DFT results

The (110) surface of Rh2TiAl (Fm-3m) was studied in r²SCAN, where its γ_surf equals 1.83 J/m^2. Within r²SCAN+rVV10, the (110) surface of YPd3Se4 (Pm-3n) is found to have a γ_surf of 0.79 J/m^2. the Na3Pd8Pb5 (110) surface (Pm-3m, No. 221) was studied in r²SCAN+rVV10, where its γ_surf equals 0.70 J/m^2. A (01-12) slab of Hf2S (dihafnium sulfide) (P-3m1, No. 164) was studied in r²SCAN, where its γ_surf equals 1.67 J/m^2. Within r²SCAN, the (100) surface of AlSbO4 (I41md) is found to have a γ_surf of 1.39 J/m^2. Within GGA-PBE, the (101) surface of Ba2Bi (I4/mmm) is found to have a γ_surf of 0.37 J/m^2. Within r²SCAN, the (110) surface of Ba2PtHg (Fm-3m) is found to have a γ_surf of 0.45 J/m^2. the La2OsSiAs (001) surface (P4/nmm, No. 129) was studied in r²SCAN, where its γ_surf equals 0.47 J/m^2. Within r²SCAN+rVV10, the PbCdBr3 (0001) surface (P-3m1, No. 164) is found to have a γ_surf of 0.10 J/m^2. Within r²SCAN+rVV10, the RaNiPdSi2 (001) surface (Pbcm, No. 57) (another cut, no spin) is found to have a γ_surf of 1.07 J/m^2. Within r²SCAN+rVV10, the (011) surface of alpha-SrCN2 (Pnma) is found to have a γ_surf of 0.54 J/m^2. Within GGA-PBE, the La3Sb (111) surface (Pm-3m, No. 221) is found to have a γ_surf of 0.71 J/m^2. Within r²SCAN+rVV10, the (0001) surface of Pb2CdI6 (P-31m) is found to have a γ_surf of 0.09 J/m^2. Within r²SCAN, the (100) surface of Ba2PdH (I41/amd) is found to have a γ_surf of 0.39 J/m^2. Within r²SCAN+rVV10, the CsPd2Pb (001) surface (P4/nmm, No. 129) is found to have a γ_surf of 0.13 J/m^2. the CsCl-type ruthenium monosilicide (110) surface (Pm-3m, No. 221) was studied in r²SCAN+rVV10, where its γ_surf equals 2.00 J/m^2. Within r²SCAN+rVV10, the (11-20) surface of LiYSi (P-62m) is found to have a γ_surf of 1.48 J/m^2. Within GGA-PBE, the (211) surface of B2 ZrRu (Pm-3m) is found to have a γ_surf of 2.22 J/m^2. Within r²SCAN+rVV10, the Ba3PN (10-11) surface (P6_3/mmc, No. 194) (remark: perhaps lowered by a distortion) is found to have a γ_surf of 0.57 J/m^2. A (001) slab of Nd2O2Se (neodymium oxyselenide) (I4/mmm, No. 139) was studied in r²SCAN, where its γ_surf equals 0.87 J/m^2. the ThOsSi3 (110) surface (I4mm, No. 107) was studied in r²SCAN, where its γ_surf equals 1.66 J/m^2. Within r²SCAN, the (0001) surface of Cu2Hf5S12 (R-3m) is found to have a γ_surf of 0.03 J/m^2. the Mg2In (110) surface (Cmcm, No. 63) was studied in r²SCAN, where its γ_surf equals 0.61 J/m^2. the CsTl2F3 (101) surface (P2_1/m, No. 11) was studied in r²SCAN+rVV10, where its γ_surf equals 0.23 J/m^2.